Compound & Symmetry & Theory & Enthalpy of formation [eV/atom] \\
\hline
ScCo₄Zn & F4̄3m & r2SCAN & -0.2 \\